According to optB86b-vdW, SrPbAs (#63) (remark: doubtful: it includes the strain energy of another functional's geometry) has a formation energy of -0.59 eV/atom.

At the PBEsol level, Zr$_{2}$Au (#12) shows a formation energy of -0.45 eV/atom.

According to PBEsol, K$_{2}$NaLiSe$_{2}$ (#115) has a formation energy of -1.13 eV/atom.

At the r2SCAN level, Ti$_{6}$Al$_{2}$C (#189) shows a formation energy of -0.42 eV/atom.

At the r2SCAN+SOC level, CaYRh$_{2}$ (#123) (remark: doubtful: it includes the strain energy of another functional's geometry) shows a formation energy of -0.64 eV/atom.

At the r2SCAN level, MgZn4O5 (I-4m2) shows a formation energy of -1.87 eV/atom.

At the WC level, TaWMo$_{2}$As$_{4}$ (#38) (remark: doubtful: it includes the strain energy of another functional's geometry) shows a formation energy of -0.19 eV/atom.

According to revTPSS, HfRuCoGa (#216) has a formation energy of -0.61 eV/atom.

According to PBEsol, ordered AlP$_{0.8}$As$_{0.2}$ (#119) has a formation energy of -0.54 eV/atom.

At the r2SCAN level, Cs$_{2}$BaZn$_{2}$Se$_{4}$ (#12) shows a formation energy of -1.40 eV/atom.

At the r2SCAN level, BiInO3 (Pmc21) shows a formation energy of -1.49 eV/atom.

At the PET-OMat-S (machine-learned potential) level, ZrAgCu4 (F-43m) shows a formation energy of -0.16 eV/atom.

According to r2SCAN, YRhSi (P4/nmm) has a formation energy of -1.07 eV/atom.

According to r2SCAN+SOC, Y$_{4}$Ru$_{3}$Pd (#123) has a formation energy of -0.50 eV/atom.

According to r2SCAN, MgV$_{4}$AlC$_{2}$ (#187) has a formation energy of -0.47 eV/atom.

At the r2SCAN level, ordered Y$_{2}$Se$_{0.5}$S$_{2.5}$ (#2) shows a formation energy of -2.38 eV/atom.

According to PBEsol, LiSeSbS (#6) has a formation energy of -0.66 eV/atom.

According to PBEsol, Cd2SnSiSb4 (I-4, tetragonal) has a formation energy of 0.05 eV/atom.

According to rSCAN, ScTi$_{2}$PdN (#140) has a formation energy of -1.23 eV/atom.

At the optB88-vdW level, IrSbTe (#29) (remark: doubtful: it includes the strain energy of another functional's geometry) shows a formation energy of -0.22 eV/atom.

At the r2SCAN+rVV10 level, AuSCl (P-1) shows a formation energy of -0.30 eV/atom.

According to optB86b-vdW, Mg$_{2}$VN$_{3}$ (#15) (remark: doubtful: it includes the strain energy of another functional's geometry) has a formation energy of -1.13 eV/atom.

According to PBEsol, MoSn$_{2}$ (#140) has a formation energy of -0.05 eV/atom.

In the lab, MoS3 (phase not stated) shows a formation enthalpy of -257.3 kJ/mol (298 K). According to TM, MoS$_{3}$ (#130) (remark: doubtful: it includes the strain energy of another functional's geometry) has a formation energy of -0.36 eV/atom.